Relaxed structures from a DFT study of InP (P63mc); wurtzite structure, in tension along [2-1-10]

They can include metastable forms, forms that only their symmetry keeps from distorting, and reference structures, such as a clean host or a free molecule. Many lattices were held, and may come from another functional.

The crystal (InP), relaxed in r2SCAN with its tensile strain held at 1% and its other strains free:
{"group": "Cmc2_1", "cell": {"a": 4.21, "b": 7.193, "c": 6.833}, "sites": [["In", "4a", 0, 0.3335, 0.4992], ["P", "4a", 0, 0.3314, 0.1238]]}

The crystal (InP), relaxed in r2SCAN with its tensile strain held at 2.5% and its other strains free:
{"group": "Cmc2_1", "cell": {"a": 4.273, "b": 7.152, "c": 6.815}, "sites": [["In", "4a", 0, 0.3341, 0.0003], ["P", "4a", 0, 0.3284, 0.3767]]}

The crystal (InP), relaxed in r2SCAN with its tensile strain held at 5% and its other strains free:
{"group": "Cmc2_1", "cell": {"a": 4.377, "b": 7.082, "c": 6.784}, "sites": [["In", "4a", 0, 0.3353, 0.5006], ["P", "4a", 0, 0.323, 0.1224]]}

The crystal (InP), relaxed in r2SCAN with its tensile strain held at 7.5% and its other strains free:
{"group": "Cmc2_1", "cell": {"a": 4.481, "b": 7.008, "c": 6.752}, "sites": [["In", "4a", 0, 0.3371, 0.5014], ["P", "4a", 0, 0.317, 0.1216]]}

The crystal (InP), relaxed in r2SCAN with its tensile strain held at 10% and its other strains free:
{"group": "Cmc2_1", "cell": {"a": 4.585, "b": 6.934, "c": 6.717}, "sites": [["In", "4a", 0, 0.3395, 0.502], ["P", "4a", 0, 0.3104, 0.121]]}

The crystal (InP), relaxed in r2SCAN with its tensile strain held at 12.5% and its other strains free:
{"group": "Cmc2_1", "cell": {"a": 4.689, "b": 6.856, "c": 6.678}, "sites": [["In", "4a", 0, 0.3419, 0.9974], ["P", "4a", 0, 0.3036, 0.3796]]}

The crystal (InP), relaxed in r2SCAN with its tensile strain held at 15% and its other strains free:
{"group": "Cmc2_1", "cell": {"a": 4.794, "b": 6.77, "c": 6.637}, "sites": [["In", "4a", 0, 0.3446, 0.503], ["P", "4a", 0, 0.2961, 0.12]]}

The crystal (InP), relaxed in r2SCAN with its tensile strain held at 17.5% and its other strains free:
{"group": "Cmc2_1", "cell": {"a": 4.898, "b": 6.683, "c": 6.588}, "sites": [["In", "4a", 0, 0.3471, 0.5035], ["P", "4a", 0, 0.2886, 0.1195]]}

The crystal (InP), relaxed in r2SCAN with its tensile strain held at 20% and its other strains free:
{"group": "Cmc2_1", "cell": {"a": 5.002, "b": 6.584, "c": 6.539}, "sites": [["In", "4a", 0, 0.3499, 0.9961], ["P", "4a", 0, 0.2801, 0.3809]]}

The crystal (InP), relaxed in r2SCAN with its tensile strain held at 22.5% and its other strains free:
{"group": "Cmc2_1", "cell": {"a": 5.106, "b": 6.483, "c": 6.485}, "sites": [["In", "4a", 0, 0.3514, 0.5044], ["P", "4a", 0, 0.2723, 0.1186]]}

The crystal (InP), relaxed in r2SCAN with its tensile strain held at 28.12% and its other strains free:
{"group": "Cmc2_1", "cell": {"a": 5.34, "b": 6.219, "c": 6.363}, "sites": [["In", "4a", 0, 0.3511, 0.5058], ["P", "4a", 0, 0.255, 0.1172]]}

The crystal (InP), relaxed in r2SCAN with its tensile strain held at 27.5% and its other strains free:
{"group": "Cmc2_1", "cell": {"a": 5.315, "b": 6.224, "c": 6.363}, "sites": [["In", "4a", 0, 0.3501, 0.5061], ["P", "4a", 0, 0.2558, 0.1169]]}

The crystal (InP), relaxed in r2SCAN with its tensile strain held at 28.12% and its other strains free:
{"group": "Cmc2_1", "cell": {"a": 5.34, "b": 6.119, "c": 6.346}, "sites": [["In", "4a", 0, 0.3452, 0.507], ["P", "4a", 0, 0.2526, 0.116]]}

The crystal (InP), relaxed in r2SCAN with its tensile strain held at 25% and its other strains free:
{"group": "Cmc2_1", "cell": {"a": 5.21, "b": 6.368, "c": 6.428}, "sites": [["In", "4a", 0, 0.3518, 0.505], ["P", "4a", 0, 0.2642, 0.118]]}

The crystal (InP), relaxed in PBEsol with its tensile strain held at 1% and its other strains free:
{"group": "Cmc2_1", "cell": {"a": 4.19, "b": 7.159, "c": 6.799}, "sites": [["In", "4a", 0, 0.3336, 0.0008], ["P", "4a", 0, 0.3313, 0.3762]]}

The crystal (InP), relaxed in PBEsol with its tensile strain held at 2.5% and its other strains free:
{"group": "Cmc2_1", "cell": {"a": 4.252, "b": 7.117, "c": 6.78}, "sites": [["In", "4a", 0, 0.3343, 0.4998], ["P", "4a", 0, 0.3281, 0.1232]]}

The crystal (InP), relaxed in PBEsol with its tensile strain held at 5% and its other strains free:
{"group": "Cmc2_1", "cell": {"a": 4.356, "b": 7.044, "c": 6.749}, "sites": [["In", "4a", 0, 0.3358, 0.9993], ["P", "4a", 0, 0.3222, 0.3777]]}

The crystal (InP), relaxed in PBEsol with its tensile strain held at 7.5% and its other strains free:
{"group": "Cmc2_1", "cell": {"a": 4.46, "b": 6.97, "c": 6.715}, "sites": [["In", "4a", 0, 0.3378, 0.9985], ["P", "4a", 0, 0.3158, 0.3785]]}

The crystal (InP), relaxed in PBEsol with its tensile strain held at 10% and its other strains free:
{"group": "Cmc2_1", "cell": {"a": 4.564, "b": 6.893, "c": 6.676}, "sites": [["In", "4a", 0, 0.3403, 0.5023], ["P", "4a", 0, 0.3089, 0.1207]]}

The crystal (InP), relaxed in PBEsol with its tensile strain held at 12.5% and its other strains free:
{"group": "Cmc2_1", "cell": {"a": 4.667, "b": 6.81, "c": 6.635}, "sites": [["In", "4a", 0, 0.3435, 0.5028], ["P", "4a", 0, 0.301, 0.1202]]}

The crystal (InP), relaxed in PBEsol with its tensile strain held at 15% and its other strains free:
{"group": "Cmc2_1", "cell": {"a": 4.771, "b": 6.722, "c": 6.582}, "sites": [["In", "4a", 0, 0.3463, 0.5034], ["P", "4a", 0, 0.293, 0.1196]]}

The crystal (InP), relaxed in PBEsol with its tensile strain held at 17.5% and its other strains free:
{"group": "Cmc2_1", "cell": {"a": 4.875, "b": 6.622, "c": 6.527}, "sites": [["In", "4a", 0, 0.3488, 0.504], ["P", "4a", 0, 0.2843, 0.119]]}

The crystal (InP), relaxed in PBEsol with its tensile strain held at 20% and its other strains free:
{"group": "Cmc2_1", "cell": {"a": 4.978, "b": 6.509, "c": 6.468}, "sites": [["In", "4a", 0, 0.3513, 0.9954], ["P", "4a", 0, 0.2747, 0.3816]]}

The crystal (InP), relaxed in PBEsol with its tensile strain held at 23.75% and its other strains free:
{"group": "Cmc2_1", "cell": {"a": 5.134, "b": 6.283, "c": 6.354}, "sites": [["In", "4a", 0, 0.3501, 0.5067], ["P", "4a", 0, 0.2598, 0.1163]]}

The crystal (InP), relaxed in PBEsol with its tensile strain held at 22.5% and its other strains free:
{"group": "Cmc2_1", "cell": {"a": 5.082, "b": 6.365, "c": 6.395}, "sites": [["In", "4a", 0, 0.3509, 0.5059], ["P", "4a", 0, 0.2651, 0.1171]]}

The crystal (InP), relaxed in RPBE with its tensile strain held at 1% and its other strains free:
{"group": "Cmc2_1", "cell": {"a": 4.291, "b": 7.336, "c": 6.954}, "sites": [["In", "4a", 0, 0.3336, 0.4994], ["P", "4a", 0, 0.3316, 0.1236]]}

The crystal (InP), relaxed in RPBE with its tensile strain held at 2.5% and its other strains free:
{"group": "Cmc2_1", "cell": {"a": 4.355, "b": 7.297, "c": 6.938}, "sites": [["In", "4a", 0, 0.334, 0.0001], ["P", "4a", 0, 0.3289, 0.3769]]}

The crystal (InP), relaxed in RPBE with its tensile strain held at 5% and its other strains free:
{"group": "Cmc2_1", "cell": {"a": 4.461, "b": 7.232, "c": 6.913}, "sites": [["In", "4a", 0, 0.3355, 0.5007], ["P", "4a", 0, 0.3238, 0.1223]]}

The crystal (InP), relaxed in RPBE with its tensile strain held at 7.5% and its other strains free:
{"group": "Cmc2_1", "cell": {"a": 4.567, "b": 7.167, "c": 6.882}, "sites": [["In", "4a", 0, 0.3374, 0.9987], ["P", "4a", 0, 0.3185, 0.3783]]}

The crystal (InP), relaxed in RPBE with its tensile strain held at 10% and its other strains free:
{"group": "Cmc2_1", "cell": {"a": 4.673, "b": 7.1, "c": 6.849}, "sites": [["In", "4a", 0, 0.3396, 0.5018], ["P", "4a", 0, 0.3128, 0.1212]]}

The crystal (InP), relaxed in RPBE with its tensile strain held at 12.5% and its other strains free:
{"group": "Cmc2_1", "cell": {"a": 4.779, "b": 7.031, "c": 6.814}, "sites": [["In", "4a", 0, 0.3422, 0.9977], ["P", "4a", 0, 0.3065, 0.3793]]}

The crystal (InP), relaxed in RPBE with its tensile strain held at 15% and its other strains free:
{"group": "Cmc2_1", "cell": {"a": 4.886, "b": 6.958, "c": 6.778}, "sites": [["In", "4a", 0, 0.344, 0.5026], ["P", "4a", 0, 0.3009, 0.1204]]}

The crystal (InP), relaxed in RPBE with its tensile strain held at 17.5% and its other strains free:
{"group": "Cmc2_1", "cell": {"a": 4.992, "b": 6.884, "c": 6.738}, "sites": [["In", "4a", 0, 0.3468, 0.9971], ["P", "4a", 0, 0.2943, 0.3799]]}

The crystal (InP), relaxed in RPBE with its tensile strain held at 20% and its other strains free:
{"group": "Cmc2_1", "cell": {"a": 5.098, "b": 6.804, "c": 6.695}, "sites": [["In", "4a", 0, 0.3493, 0.5031], ["P", "4a", 0, 0.2875, 0.1199]]}

The crystal (InP), relaxed in RPBE with its tensile strain held at 22.5% and its other strains free:
{"group": "Cmc2_1", "cell": {"a": 5.204, "b": 6.723, "c": 6.654}, "sites": [["In", "4a", 0, 0.3522, 0.9968], ["P", "4a", 0, 0.2803, 0.3802]]}

The crystal (InP), relaxed in RPBE with its tensile strain held at 25% and its other strains free:
{"group": "Cmc2_1", "cell": {"a": 5.311, "b": 6.637, "c": 6.611}, "sites": [["In", "4a", 0, 0.354, 0.5032], ["P", "4a", 0, 0.2737, 0.1198]]}

The crystal (InP), relaxed in RPBE with its tensile strain held at 27.5% and its other strains free:
{"group": "Cmc2_1", "cell": {"a": 5.417, "b": 6.547, "c": 6.571}, "sites": [["In", "4a", 0, 0.3558, 0.9967], ["P", "4a", 0, 0.2669, 0.3803]]}

The crystal (InP), relaxed in RPBE with its tensile strain held at 31.25% and its other strains free:
{"group": "Cmc2_1", "cell": {"a": 5.576, "b": 6.4, "c": 6.517}, "sites": [["In", "4a", 0, 0.3568, 0.5033], ["P", "4a", 0, 0.2576, 0.1197]]}

The crystal (InP), relaxed in RPBE with its tensile strain held at 30% and its other strains free:
{"group": "Cmc2_1", "cell": {"a": 5.523, "b": 6.45, "c": 6.535}, "sites": [["In", "4a", 0, 0.3563, 0.5033], ["P", "4a", 0, 0.261, 0.1197]]}
